DFT results

Formula, Case, Theory, Remark, Result
"distorted, bare (100) slab of cubic TaN", "O atom (bonded to Ru, and to Ta of the surface; one of 4 alike) of intact adsorbed RuO4, coverage = 0.65/nm2", RPBE ΔSCF on r2SCAN+rVV10 geometries, "its lab check passed, but had no case like this; the thin slab distorts; the surface is metastable, as it has a lower form; partly dissociated, with a bond stretched by over 18%; may be in another magnetic state; the slab is probably too thin, so it may be 0.4 eV off; a bond of the surface opens", "EB(O 1s) (EF = 0, calibrated to one experimental line) 530.14 eV"
hydroxylated wurtzite ZnO(0001) (5.6 bridging OH/nm²), "surface O atom (bonded to H and Zn, and to Ga of the adsorbate; 0.4 Å above the adsorbate-free surface's top heavy atom) beside the adsorbed product of the step O-H* + O-GaMe2* → (O)2GaMe* + CH4 (earlier: GaMe3 binds at O-H and loses Me as CH4), coverage = 0.92/nm2", PBEsol ΔSCF on r2SCAN+rVV10 geometries, "its lab check passed, but had no case like this; the slab has an unscreened polarization field; the slab's own field lowers the top's lines by roughly 0.2 eV against the substrate's; the product may have lower forms", binding energy Eb of the oxygen 1s level with respect to the vacuum level of the surface without adsorbates (calibrated to one measured line) 534.75 eV; EB(O 1s) − EB(substrate O 1s) 1.23 eV
α-cristobalite SiO2(101) slab with single (Q3) silanols at a coverage of 4.9 nm⁻², "O atom (in C3H11AlNO3; bonded to H and O; accepting an H bond from O) of the adsorbed product of the step O-AlH2(NMe3)* + O3 → O-AlH(NMe3)(OOOH)* (earlier: AlH3(NMe3) binds at O-H and loses H as H2), coverage = 0.61/nm2", HSE06 ΔSCF on r2SCAN+rVV10 geometries, "its lab check passed, but had no case like this; the product may have lower forms; less sure, as electrons probably drifted into a level that the hole pulls down", binding energy Eb of the oxygen 1s level with respect to the vacuum level of the surface without adsorbates (calibrated to one measured line) 540.61 eV; EB(O 1s) − EB(substrate O 1s) 2.66 eV
hydroxylated (001) face of anatase-phase TiO2 bearing 4.7 terminal OH groups per square nanometer, "surface O atom (bonded to 2 Ti, and to Mo of the adsorbate; 0.9 Å below the adsorbate-free surface's top heavy atom) beside intact adsorbed MoF6, coverage = 0.78/nm2", PBEsol ΔSCF on r2SCAN+rVV10 geometries, "its lab check passed, but had no case like this; the real surface's full reconstruction is left out; at best metastable, as a reacted form is lower", binding energy Eb of the oxygen 1s level with respect to the vacuum level of the surface without adsorbates (calibrated to one measured line) 536.96 eV; EB(O 1s) − EB(substrate O 1s) 1.27 eV
"hydroxylated m-HfO2(-111) with 2.3 terminal OH, 2.3 bridging OH and 2.3 H2O per nm²", "O atom (bonded to 2 H, and to Hf of the surface; donating an H bond to O) of intact adsorbed H2O, coverage = 0.76/nm2", PBEsol ΔSCF on r2SCAN+rVV10 geometries, "its lab check passed, but had no case like this", binding energy Eb of the oxygen 1s level with respect to the vacuum level of the surface without adsorbates (calibrated to one measured line) 538.03 eV; EB(O 1s) − EB(substrate O 1s) 3.14 eV
"hydroxylated rutile SnO2(110), with 4.7 terminal OH and 4.7 bridging OH per nm²", "surface O atom (bonded to H and Sn, and to Zn of the adsorbate; 0.1 Å above the adsorbate-free surface's top heavy atom) beside the adsorbed product of the step O-H* + ZnEt2 → O-ZnEt* + C2H6, coverage 0.78 per nm²", r2SCAN ΔSCF on r2SCAN+rVV10 geometries, "its lab check passed, but had no case like this; the product may have lower forms", "binding energy Eb of the oxygen 1s level with respect to the vacuum level of the surface without adsorbates (calibrated to one measured line) 537.57 eV; EB(O 1s) − EB(substrate O 1s) 1.56 eV; initial-state contribution to the O 1s core-level shift relative to the substrate peak 0.54 eV; O 1s XPS shift due to final-state effects, measured from the substrate's own peak 1.02 eV"
O-enriched TiN(001)/monoclinic HfO2(010)/TiN(001) heterostructure (O excess of 7.5 nm⁻²), added O atom (bonded to 6 Ti at 2.15 to 2.48 Å; 4.4 Å into the electrode from the electrode's outer plane) at O on N's site (4.4 Å into the electrode from the electrode's outer plane) in a stack, PBEsol ΔSCF on r2SCAN geometries, atoms' shifts narrowly missed their lab check; one small model of the interface, "O 1s core-electron binding energy (CEBE) from the Fermi level, with one-line calibration to experiment 530.90 eV"
clean (0001) face of Al2O3 in the alpha phase, "surface O atom (bonded to 5 Al; 2.2 Å below the adsorbate-free surface's top heavy atom) beside the adsorbed product of the step CCTBA → CO* + C11H10Co2O5* (CCTBA dissociates at its Co-C bond), coverage = 0.73/nm2", r2SCAN ΔSCF on r2SCAN+rVV10 geometries, "its lab check passed, but had no case like this; the product may have lower forms", "binding energy Eb of the oxygen 1s level with respect to the vacuum level of the surface without adsorbates (calibrated to one measured line) 535.64 eV; EB(O 1s) − EB(substrate O 1s) 0.30 eV; initial-state contribution to the O 1s core-level shift relative to the substrate peak 0.45 eV; O 1s XPS shift due to final-state effects, measured from the substrate's own peak -0.15 eV"
bare C54-phase TiSi2(001), "O atom (in Cl2MoO; bonded to Mo, and to Si and Ti of the surface) of reacted MoOCl4 (split into Cl2Mo (on Si and Ti), O (on Si and Ti) and 2 × Cl (on Ti)), coverage = 0.64/nm2", RPBE ΔSCF on r2SCAN+rVV10 geometries, "its lab check passed, but had no case like this; the thin slab distorts; the surface is metastable, as it has a lower form; other products may be lower", "EB(O 1s) (EF = 0, calibrated to one experimental line) 530.23 eV"
hydroxyl-covered monoclinic ZrO2(001) with a bridging OH density of 7.5 × 10¹⁴ cm⁻², "surface O atom (bonded to 2 Zr, and to Zr of the adsorbate; 0.6 Å below the adsorbate-free surface's top heavy atom; one of 2 alike) beside the adsorbed product of the step O-H* + ZrCp(NMe2)3 → O-Zr(C5H5)(NMe2)2* + HNMe2, coverage = 0.93/nm2", PBEsol ΔSCF on r2SCAN+rVV10 geometries, "its lab check passed, but had no case like this; the product may have lower forms", binding energy Eb of the oxygen 1s level with respect to the vacuum level of the surface without adsorbates (calibrated to one measured line) 534.74 eV; EB(O 1s) − EB(substrate O 1s) -0.39 eV
hydroxylated cubic bixbyite In2O3(111) (3.4 bridging OH/nm²), "surface O atom (bonded to In, and to Ti of the adsorbate; 0.7 Å above the adsorbate-free surface's top heavy atom) beside the adsorbed product of the step O-H* + Ti(NMe2)4 → O-Ti(NMe2)3* + HNMe2, coverage = 0.56/nm2", r2SCAN ΔSCF on r2SCAN+rVV10 geometries, "its lab check passed, but had no case like this; the product may have lower forms", "binding energy Eb of the oxygen 1s level with respect to the vacuum level of the surface without adsorbates (calibrated to one measured line) 534.27 eV; EB(O 1s) − EB(substrate O 1s) 0.40 eV; initial-state contribution to the O 1s core-level shift relative to the substrate peak 0.21 eV; O 1s XPS shift due to final-state effects, measured from the substrate's own peak 0.19 eV"
hydroxyl-covered hexagonal La2O3(0001) bearing 10.0 OH groups per square nanometer, "surface O atom (bonded to H and 2 La, and to Al of the adsorbate; 0.2 Å above the adsorbate-free surface's top heavy atom) beside the adsorbed product of the step O-H* + AlMe3 → O-AlMe2* + CH4, coverage = 0.83/nm2", HSE06 ΔSCF on r2SCAN+rVV10 geometries, "its lab check passed, but had no case like this; one of several forms of this termination; the surface is metastable, as it has a lower form; the product may have lower forms; a little less sure, as it converged slowly", binding energy Eb of the oxygen 1s level with respect to the vacuum level of the surface without adsorbates (calibrated to one measured line) 535.42 eV
bare (111)-oriented copper surface, "O atom (bonded to N, and to Cu of the surface) of intact adsorbed Co(CO)3(NO), coverage = 1.14/nm2", r2SCAN ΔSCF on r2SCAN+rVV10 geometries, "its lab check passed, but had no case like this", "EB(O 1s) (EF = 0, calibrated to one experimental line) 530.29 eV"
(0001)-oriented β-Si3N4 with surface concentrations of 6.0 × 10¹⁴ OH/cm² and 6.0 × 10¹⁴ NH/cm², "surface O atom (bonded to Si, and to W of the adsorbate; accepting 2 H bonds from N; 0.1 Å below the adsorbate-free surface's top heavy atom) beside intact adsorbed WF6, coverage = 0.67/nm2", HSE06 ΔSCF on r2SCAN+rVV10 geometries, "its lab check passed, but had no case like this; the surface is metastable, as it has a lower form; a bond of the surface opens", binding energy Eb of the oxygen 1s level with respect to the vacuum level of the surface without adsorbates (calibrated to one measured line) 537.16 eV
HfO2 (amorphous) contacted on both sides by Ti3AlC(001), "O atom (bonded to 1 Ti at 2.04 Å, 2 Hf at 2.12 to 2.20 Å and 1 La at 2.51 Å; bonded to the added La; 2.1 Å into the amorphous HfO2 from the electrode's outer plane) at La on Hf's site (2.7 Å into the amorphous HfO2 from the electrode's outer plane) in a stack", PBEsol ΔSCF on r2SCAN geometries, atoms' shifts narrowly missed their lab check; one small model of the interface; the stack's own moments are left out; the oxide's binding energies are probably too high, "O 1s core-electron binding energy (CEBE) from the Fermi level, with one-line calibration to experiment 531.38 eV"